HSE06 on r2SCAN+rVV10 geometries gives wurtzite GaN with Er on 33.3% of the cation sites (stress-free, one quasi-random Ga32Er16N48 cell) (remark: this method missed its lab check; 4f levels left out) a computed band gap (counting any defect levels) of 3.1 eV.

r2SCAN gives a Ga atom (with a share of the trapped electrons; neighbours O at 1.89, 1.89 and 1.91 Å; nearest metal Zn at 2.40 Å; 2.42 Å from the defect) at an O vacancy holding one H (charge -1; as H on metal; the missing O was bonded to 2 Ga and 2 Zn; nearest metals Zn at 2.0 Å, Ga at 2.0 Å, Zn at 2.0 Å, Ga at 2.4 Å and Zn at 3.3 Å) in non-crystalline InGaZnO<sub>4</sub> (remark: a learned potential made the glass; metals trap two of the electrons, and in HSE06 such forms are almost never as stable as charge +1) a Δn<sub>s</sub> in the atomic sphere relative to the same atom without the defect of 0.09.

RPBE on r2SCAN+rVV10 geometries predicts that one Al atom on free-standing pristine hexagonal bilayer SiO2 (remark: the same calculation in r2SCAN+rVV10 missed its lab check) has a maximum binding energy over all sites, relative to the free atom (positive = bound) of -0.10 eV and a relative energy of the permeation transition state (reference: isolated atom) of 1.65 eV.

binary-encounter-Bethe (BEB) theory on Hartree-Fock orbitals with an ωB97M-V threshold predicts that gaseous Sn(O2CH)2 (name: bis(formato)tin) (remark: not checked against measurements) has a total ionization cross section at an incident electron energy of 70 eV of 11.6 Å², a total ionization cross section at an incident electron energy of 100 eV of 11.8 Å², a total ionization cross section at an incident electron energy of 200 eV of 9.96 Å², a total ionization cross section at an incident electron energy of 500 eV of 6.15 Å² and a total ionization cross section at an incident electron energy of 1000 eV of 3.81 Å².